HSE06 on r2SCAN geometries run on amorphous InGaZnO4 of low density (4.75 g/cm³), O atom (bonded to 1 In and 2 Zn; 3.48 Å from the defect) at interstitial H (charge +1; as a hydroxyl; nearest metals In at 2.6 Å, In at 2.6 Å, In at 3.0 Å, Ga at 3.0 Å and Zn at 3.3 Å) (remark: such values missed their lab check; a learned potential made the glass) finished: ¹⁷O NMR quadrupolar coupling parameter C_Q = -3.76 MHz